Within MVS, La3CdO (Pm-3m) is found to have a density of states within about 0.2 eV of the Fermi level of 0.692 states/eV per atom.